Simulation summary

Crystal; Space group; System; Theory; Remark; Result
Pca2₁ ZrO2 with 12.5% Sc on cation sites and 6.25% F on anion sites; -; zero stress, single Zr28Sc4O60F4 SQS, lowest-energy unconstrained switching path found, 32 f.u. reversed; r2SCAN+rVV10; -; "volume per cation at the transition state 33.58 Å3; calculated band gap (at the transition state) 4.39 eV"
gas-phase electron-impact dissociative ionization GaHF + e⁻ → H⁺ + GaF + 2e⁻; -; -; ωB97M-V//ωB97X-D3(BJ); not checked against measurements; 0 K thermochemical threshold energy 14.24 eV
splitting of adsorbed O2 into 2 adsorbed oxygen atoms on the ruthenium (0001) surface carrying 2.9 C2H5 species per square nanometer; -; surface cell area 1.02 nm²; harmonic transition-state theory on optB88-vdW//rev-vdW-DF2; "the same calculation in rev-vdW-DF2 missed its lab check on clean surfaces' barriers; an adsorbed state may be short-lived; it may split as it lands; the layer rearranges into a higher form than its reference, and a lower one may exist; the search may have missed a lower arrangement of the layer; no saddle, as the path falls straight to the products"; "lg(k_fwd/s⁻¹) at 200 °C 13.0; lg(k_fwd/s⁻¹) at 300 °C 13.1; lg(k_fwd/s⁻¹) at 400 °C 13.1"
wurtzite GaN alloyed with Dy at 33.3% of the cation sites; -; zero stress, single Ga32Dy16N48 SQS, lowest-energy unconstrained switching path found, 48 f.u. reversed; DFT (LDA); not checked against measurements; switching barrier Eb 60.5 meV per formula unit
a Ge dangling bond (backed by three Ge) with added H near the interface of Al2O3 on Ge(001); -; 0.3 Å into the Ge from interface 1, the upper (001) face of Ge against Al2O3; DFT-r2SCAN; "one site in one model; shallow levels aren't counted; a lower structure may be missing"; stable charge q for EV ≤ EF ≤ EC of Ge 0.00 e
a-InGaZnO4 at a low density of 4.75 g/cm³; -; O atom (bonded to 1 In, 1 Ga and 1 Zn at 1.84 to 2.14 Å), no defects, quench #1; DFT-r2SCAN; "such values missed their lab check; a learned potential made the glass"; "¹⁷O quadrupolar coupling constant C_Q 4.14 MHz; quadrupole asymmetry parameter η 0.18"
electron ionization of gaseous SbCl with loss of a neutral chlorine atom to leave Sb⁺ + 2e⁻; -; -; CCSD(T)//ωB97X-D3(BJ); "not checked against measurements; an atom's spin-orbit lowering may be too small"; 0 K thermochemical threshold energy 11.69 eV
a-Al2O3 with a surface OH coverage of 7.2 per nm²; -; "reaction [C3H4F3S]* + MoCl5 → Cl* + [C3H4F3S]MoCl4 at a full inhibitor layer of CF3C2H4SH (bound by CF3C2H4SH + OH* → C3H4SF3* + H2O; 2.7 per nm²), in-plane cell area 1.11 nm², pressure of the gas 10 Pa"; transition-state theory on HSE06-D3(BJ)//r2SCAN+rVV10; "not checked against measurements; no saddle was found; one patch of a glass that a learned potential made; the products lie above the transition state; the slab has a lower form; with estimated vibrations"; "log₁₀ of the net reaction rate per surface site (s⁻¹) at 250 °C, side reactions ignored 4.1; log₁₀ of the net reaction rate per surface site (s⁻¹) at 400 °C, side reactions ignored 4.1; log₁₀ of the net reaction rate per surface site (s⁻¹) at 550 °C, side reactions ignored 4.0"
monoclinic HfO2; P21/c; Rh on Hf's site, charge -3; DFT-r2SCAN; -; "q_Bader(O) for one atom 3.1 Å from the defect center (higher of 2 distinct values at this distance) -1.23 e; mean QTAIM charge q(O) of 2 atoms 3.2 Å from the centre of the defect -1.30 e; mean QTAIM charge q(Hf) of 2 atoms 3.5 Å from the centre of the defect 2.64 e; Bader effective charge of an individual O atom at a distance of 3.6 Å from the defect center -1.36 e; mean QTAIM charge q(Hf) of 2 atoms 3.6 Å from the centre of the defect 2.63 e; Bader effective charge of an individual Hf atom at a distance of 4.1 Å from the defect center 2.62 e"
dissociative electron attachment to gas-phase Ta(SiH3)Cl4 forming SiH3⁻ and TaCl4; -; -; B2GP-PLYP-D3(BJ)//ωB97X-D3(BJ); not checked against measurements; 0 K thermochemical threshold energy 0.80 eV
gas-phase ion-pair formation e⁻ + CF3CHFCF3 → i-C3F7⁺ + H⁻ + e⁻; -; parent molecule: 1,1,1,2,3,3,3-heptafluoropropane; ωB97M-V//ωB97X-D3(BJ); not checked against measurements; 0 K thermochemical threshold energy 13.48 eV
non-polar orthorhombic (Pbcn) HfO2 with Y on 12.5% of the cation sites and Ta on 12.5% of the cation sites; -; stress-free, one quasi-random Hf24Y4Ta4O64 cell; DFT-r2SCAN; not checked against measurements; "shortest lattice parameter of the pseudocubic cell 4.933 Å; intermediate pseudocubic lattice parameter 5.241 Å; max(apc, bpc, cpc) 5.749 Å"
cubic titanium(IV) carbide (TiC); Fm-3m; Mn atom occupying a C lattice site; RPBE on r2SCAN geometries; -; μ(Mn) 1.66 Bohr magnetons
Au2Ga; Cmc21; DFT-r2SCAN optimised structure, a0 < c0 < b0; r2SCAN+SOC; -; "ballistic-limit conductance per cross-sectional area, current crossing the (001) plane 0.264 ×10¹⁵ S/m²; ballistic-limit conductance per cross-sectional area, current crossing the (100) plane 0.314 ×10¹⁵ S/m²; ballistic-limit conductance per cross-sectional area, current crossing the (010) plane 0.286 ×10¹⁵ S/m²; ballistic-limit conductance per cross-sectional area, current crossing the (110) plane 0.312 ×10¹⁵ S/m²; ballistic-limit conductance per cross-sectional area, current crossing the (101) plane 0.304 ×10¹⁵ S/m²; ballistic-limit conductance per cross-sectional area, current crossing the (011) plane 0.270 ×10¹⁵ S/m²"
(111)-oriented Si with 100% of its top-layer atoms carrying one CH3 apiece; -; etch step (*Si)3Si(CH3) + H2O(g) + H2O(g) → (*Si)3Si(OH) + CH4(g) + H2O(g) (H2O replacing CH3, with a second H2O as the proton's relay), 1.15 nm² surface cell; r2SCAN+rVV10; not checked against measurements; "coadsorption energy E_coads of both reactant molecules (negative = bound) -0.51 eV; relative energy of the separated products (separated reactants = 0) -0.94 eV; E(adsorbed products) − E(separated reactants) -1.36 eV; energy cost of releasing both volatile products from the surface into the gas phase 0.43 eV"
the reaction RuHCl3* → RuCl3* + H* on Al-terminated RuAl(100); -; -; harmonic transition-state theory on r2SCAN+rVV10//rev-vdW-DF2; the same calculation in rev-vdW-DF2 missed its lab check on barriers; "lg(k_fwd/s⁻¹) at 200 °C -0.7; lg(k_fwd/s⁻¹) at 300 °C 1.8; lg(k_fwd/s⁻¹) at 400 °C 3.6"